{"compound": "polar o-phase (Pca21) HfO2 (001) film with 6 layers of metal ions and vacuum on both sides", "system": "polar axis c, 1×2 cell, with 2 × (OH⁻ added on the positive face and H⁺ added on the negative face), doped with 1 La for Hf and 1 F for O per 52 Å² cell, dopants in the middle layers", "method": "r²SCAN on r²SCAN+rVV10 geometries", "remark": "not checked against measurements", "solution energy (taking up hexagonal La2O3 and HF and giving off monoclinic HfO2 and H2O) [eV per La]": -0.886}
{"compound": "polar o-phase (Pca21) ZrO2 (100) film with 6 layers of metal ions and vacuum on both sides", "system": "polar axis c, 1×2 cell, bare, doped with 1 La for Zr and 1 interstitial H per 51 Å² cell, dopants in the outermost cation layer", "method": "r²SCAN on r²SCAN+rVV10 geometries", "remark": "not checked against measurements; the doped film is only metastable", "dopant solution energy (H2O and hexagonal La2O3 consumed, monoclinic ZrO2 formed) [eV per La]": -1.793, "ΔE_vac(doped) − ΔE_vac(undoped) with ΔE_vac taken as dopant-side face minus far face [eV]": -0.90}